crystal	space group	method	heat of formation [eV atom⁻¹]
Ti2RhPtAl2 intermetallic	P-6m2, No. 187	r²SCAN	-0.90
RbK2SbBr8	P-1, No. 2	r²SCAN+rVV10	-1.20
Ra2MgTeO6	Fm-3m, No. 225	r²SCAN	-2.41
Y2Ga2Al	C2/m	r²SCAN	-0.70
Gd2SiO4Te	Pbcm, No. 57	r²SCAN	-3.13
EuGa2Se2S2	Cccm	r²SCAN+rVV10	-1.27
Co2Fe3Cr(PO4)6	R3	r²SCAN+U	-2.13
Nb2PtZn intermetallic	Pmmm, No. 47	r²SCAN	-0.41
CsHoSnCl6 (cesium holmium tin chloride)	P312, No. 149	r²SCAN+rVV10	-2.12
RbMnCl2F	P4/mmm	r²SCAN+U	-2.29
Cs2Sb2Se5	P-1, No. 2	r²SCAN+rVV10	-0.69
Tl2BeBr4	P21/m	r²SCAN+rVV10	-1.07
Ba8Bi5Br (barium bismuth bromide)	I-4, No. 82	r²SCAN+rVV10	-1.37
Hf3InN (hafnium indium nitride)	Cmcm, No. 63	r²SCAN	-0.96
CaNiCuSi2 (calcium nickel copper silicide)	I-4m2, No. 119	r²SCAN	-0.52
Mg4BiSbN	Cmcm, No. 63	r²SCAN	-0.53
Y2RhPt5 intermetallic	Pbam, No. 55	r²SCAN	-0.97
MgFeCl5 (magnesium iron chloride)	C2/c, No. 15	r²SCAN+U+rVV10	-1.43
MnCo intermetallic	Cmmm, No. 65	r²SCAN	-0.11
LiMoSiO4	Cmcm	r²SCAN+U	-2.57
Sc3Ru2Al intermetallic	P4/mmm, No. 123	r²SCAN	-0.62
Ba2LaF7	Cm	r²SCAN	-4.27
FeCo2Pt intermetallic	I-4m2, No. 119	r²SCAN	-0.14
Cd2Si(P2O7)2	C2/c, No. 15	r²SCAN	-2.31